Computed values

Calculations on Sb2TeSe2 (R3m, rhombohedral) with r2SCAN+rVV10 and r2SCAN yield a conduction-band Fröhlich electron–phonon coupling constant of 0.601, a polaron binding energy for electrons of 11 meV, an electron effective mass including polaronic renormalisation of 0.55 m0, a hole Fröhlich coupling constant of 0.566, a hole polaron binding energy of 10 meV and a polaron effective mass mp* (holes) of 0.49 m0.

With DFT (r2SCAN), we obtain for Sr7Os4O19 (C2/m, monoclinic) a strontium phonon band centre of 122 cm-1, an osmium phonon band centre of 196 cm-1 and an oxygen phonon band centre of 406 cm-1.